Compound, Symmetry, Method, Remark, Result
Yb₄Sn₂O, #139, r²SCAN, the magnetic order is undecided, site magnetic moment (max.) 0.32 μ_B; net magnetization 0.00 T; absolute DOS spin polarization at E_F 0.0 %; E(lowest non-FM order) − E(FM) -6 meV per magnetic atom
CsCuPdF₆, #15, r²SCAN, -, calculated density 4.73 g/cm^3; cohesive energy of the solid 3.57 eV per atom